clean tungsten (110) surface, reaction TaCl5 → TaCl4* + Cl* at a full inhibitor layer of (dimethylamino)trimethylsilane (bound by SiMe3(NMe2) → SiC5H14N* + ½ H2; 2.0 per nm²), less one molecule per cell,, surface cell area 1.48 nm²
functional: r2SCAN+rVV10
Bader charge of the reacting Ta atom at the transition state: 1.65 e
Bader charge of the reacting Cl atom at the transition state: -0.66 e